Simulation summary

According to HSE06 with independent particles, at long wavelengths, ZnGa2Te4 [I-42m] (wavelength: 193) has a long-wavelength refractive index (HSE06-IPA) of 2.88 and a static-limit birefringence Δn(0) at the HSE06 independent-particle level of 0.026.
At the DFT (r2SCAN) level, kyanite (Al2SiO5) shows a largest eigenvalue of κ_lat (r2SCAN, phonon BTE, T = 300 K) of 26.70 W/(m K).
At the r2SCAN, at 0 K, by one route level, RbSnF3 [Pnma] shows a spontaneous polarisation of 0 μC cm⁻².
At the G0W0 from r2SCAN (with r2SCAN's spin-orbit coupling added) level, cubic ZrW2O8 [P213] shows a computed lowest direct energy gap at the G0W0 level including spin–orbit interaction of 6.04 eV and a computed E_g,dir − E_g (G0W0+SOC) of 0.08 eV.
According to r2SCAN+rVV10, ordered Mg0.375Cd0.625Sb [P1] has a magnetic moment per atom of 0.00 μB per atom.
At the DFT (r2SCAN) level, the (103) surface of ZnAl2GeSb4 [I-42m] shows a surface energy of 0.66 J/m².
According to perturbation theory (r2SCAN), Sb2TeSe2 [R3m] (temperature: 600, bands: hse06, carriers: electrons, doping: 19) has an ε_∞ used in AMSET of 25.7.
At the DFT (r2SCAN) level, TiV3B4 [Pmm2] shows a room-temperature resistivity of 15.4 uOhm cm.
According to DFT (r2SCAN), Sr2EuNb4O8Te [P21/m] has an E_form of -2.74 eV/atom.
At the hybrid DFT (HSE06) level, LiTl2GaF6 [Fm-3m] shows a computed direct gap E_g^dir of 5.35 eV.
At the DFT (r2SCAN) level, SrAlSn [P63/mmc] shows a rigidity modulus of 31 GPa and a Young's modulus of 74 GPa.
According to DFT (r2SCAN), BaLaNbVO6 [P-421m] has an average volume per atom of 13.0 Å³/atom.
According to DFT (r2SCAN), PbLa2MnS5 [I4/mcm] has a magnetic moment per atom of 0.00 μB per atom.
According to r2SCAN+U, Cu3TiTa3O11 [R-3c] has an E_form of -2.54 eV/atom.
According to perturbation theory (r2SCAN), LiBiTe2 [R-3m] (temperature: 300, bands: hse06, carriers: holes, doping: 19) has an ε_∞ used in AMSET of 14.1.
According to r2SCAN+rVV10, CdI2-type MgI2 [P-3m1] has a largest principal value of the lattice thermal conductivity tensor at 300 K from r²SCAN with van der Waals interactions of 3.8 W/(m K).